Q: What does r²SCAN give for In segregated at the Σ3 (112)[1-10] symmetric tilt grain boundary in fcc Cu (Cu substitutional site, 2.5 Å off the boundary plane, 1 solute/0.63 nm²) (remark: this method missed its lab check)?
A: The energy of the segregated solute minus that of the solute on a substitutional site in bulk Cu is -0.12 eV.